compound & case & method & remark & result \\
\hline
Si-terminated (111) surface of fluorite NiSi$_{2}$ after random deposition of 8.0 C atoms/nm² and annealing & mean of 2 samples, cut with its top layer 0.78 Å above the next (Ni) layer, 151 Å² surface cell & r2SCAN + Boltzmann transport & this method missed its lab check on pure metals & diffusivity of surface scattering, 1 - p (0 if perfectly specular) 0.744; excess resistivity × film thickness per surface, thick-film limit 22.56 μΩ cm nm \\
Al-terminated θ-CuAl2(001) with a flat, clean surface & primitive surface cell & PBEsol + Boltzmann transport & the same calculation in r2SCAN missed its lab check on pure metals & diffusivity of surface scattering, 1 - p (0 if perfectly specular) 0.176; excess resistivity × film thickness per surface, thick-film limit 3.34 μΩ cm nm; degree of diffuse electron scattering 1 - p without relaxation (0 when purely specular) 0.178; thickness-normalized surface resistivity contribution, Δρ·t per surface, thick film, hypothetical perfectly diffuse surface 18.98 μΩ cm nm \\